* TaNb2CrN2 (P4/nmm, No. 129): DFT-HSE06 (remark: doubtful: it includes the strain energy of another functional's geometry) formation enthalpy -0.65 eV/atom
* Li2Nb2Se3S (P3m1): r2SCAN+D3(BJ)-ATM formation enthalpy -1.34 eV/atom
* InSbSe (Cm, No. 8): rev-vdW-DF2 formation enthalpy -0.28 eV/atom
* ZrNi2Te3 (P21/m): DFT (LDA) (remark: doubtful: it includes the strain energy of another functional's geometry) formation enthalpy -0.46 eV/atom
* FeIr8 (I4/mmm, No. 139): MACE-MPA-0 (machine-learned potential) formation enthalpy -0.02 eV/atom
* Fr2VOF5 (I4mm, No. 107): DFT-HSE06 formation enthalpy -2.90 eV/atom
* Hf4Ti2Si3Ge (Cm, No. 8): MACE-MPA-0 (machine-learned potential) formation enthalpy -0.66 eV/atom
* Ta3Nb4Co6 (R-3m): DFT-HSE06 (remark: doubtful: it includes the strain energy of another functional's geometry) formation enthalpy 0.09 eV/atom
* Ti5Pt5Ge2Si3 (Imm2, No. 44): WC (remark: doubtful: it includes the strain energy of another functional's geometry) formation enthalpy -0.93 eV/atom
* Ba4PBiO (I4mm, No. 107): MACE-MPA-0 (machine-learned potential) formation enthalpy -1.46 eV/atom
* CuNiAl3 (Cmcm): DFT-PBEsol formation enthalpy -0.30 eV/atom
* Lu2CAt2 (P-3m1, No. 164), 2D form, 1 layer: r2SCAN+SOC (remark: doubtful: it includes the strain energy of another functional's geometry) formation enthalpy -0.88 eV/atom